Simulation summary

The nearest metal to an H on metal at an O vacancy holding one H (charge -1; with two electrons trapped on metals) in amorphous indium zinc oxide with an atomic In:Zn ratio of 1:5 was studied in r2SCAN ΔSCF (remark: not checked against measurements; a learned potential made the glass; most sites may ionize in a larger cell; most sites are probably less stable than at charge +1), where its scatter (1σ) of the core-level Zn 2p binding-energy shift (over 4 sites where that is Zn) equals 0.33 eV.